Simulation summary

trigonal ordered W1.5Mo1.5AlC2 [P-3m1] by LDA => mean density of states in a window of roughly ±0.4 eV centred on EF 0.681 states/eV per atom